{"compound": "InGa2Al3Sb6", "space_group": "Pm", "method": "GGA-PBEsol", "aggregate compressional wave velocity V_P [km s⁻¹]": 4.225, "transverse sound velocity v_t of the polycrystalline aggregate [km s⁻¹]": 2.377, "elastic Debye temperature θ_D [K]": 254.0}
{"compound": "CdZnGa4O8", "space_group": "F-43m", "method": "MACE-MPA-0 (machine-learned potential)", "aggregate compressional wave velocity V_P [km s⁻¹]": 6.245, "transverse sound velocity v_t of the polycrystalline aggregate [km s⁻¹]": 3.139, "elastic Debye temperature θ_D [K]": 466.3}
{"compound": "LiCa2Tl", "space_group": "Fm-3m", "method": "MACE-MPA-0 (machine-learned potential)", "aggregate compressional wave velocity V_P [km s⁻¹]": 3.353, "transverse sound velocity v_t of the polycrystalline aggregate [km s⁻¹]": 2.056, "elastic Debye temperature θ_D [K]": 220.2}
{"compound": "GeTiO4", "space_group": "F-43m", "method": "rigid-ion Morse (force field)", "aggregate compressional wave velocity V_P [km s⁻¹]": 7.808, "transverse sound velocity v_t of the polycrystalline aggregate [km s⁻¹]": 3.515, "elastic Debye temperature θ_D [K]": 421.1}